Calculated properties

DD-PBE0 on HSE06 geometries gives a lutetium–copper defect pair (Lu_Hf–Cu_i) in baddeleyite-type HfO2 (charge +1, spin 1/2, about C1 symmetry, nucleus: Hf with 7 O at 2.05 to 2.20 Å and 1 Cu at 2.55 Å, 2.55 Å from the atom with the most spin) a spin density integrated over the atom's Voronoi cell of -0.005 electrons. PBEsol on HSE06 geometries predicts that an aluminum–oxygen defect pair (Al_Si–O_C) in 4H-SiC (space group No. 186) (4H polytype, charge 0, spin 1/2, on the hexagonal site of C and the quasi-cubic site of Si, about C1 symmetry, nucleus: Si with 4 C at 1.87 to 1.89 Å, 2.9 Å from the atom with the most spin, the 3rd highest in isotropic coupling's size of 3 such) has a spin density integrated over the atom's Voronoi cell of 0.030 electrons.